Compound  Space group  System  Theory  Remark  Smallest-magnitude principal value of the ¹⁷⁷Hf hyperfine tensor [MHz]  ¹⁷⁷Hf A-tensor eigenvalue of intermediate magnitude [MHz]  Largest-magnitude principal value of the ¹⁷⁷Hf hyperfine tensor [MHz]
monoclinic HfO2  P21/c  Si on Hf's site next to Si on Hf's site, charge -1, spin 1/2, about C1 symmetry, nucleus: Hf with 7 O at 2.04 to 2.23 Å, 3.46 Å from the atom with the most spin  DFT-HSE06  this charge is never the stable one; the isotropic part lacks core polarization  10.6  10.8  13.3